First-principles data

GGA-PBEsol gives ordered In₂Te₀.₅S₀.₅ [C2/m, monoclinic] (superlattice with a 2 + 2 repeat) a mean distance from Te to its 6 nearest neighbours of 3.073 Å and a mean distance from S to its 6 nearest neighbours of 2.849 Å.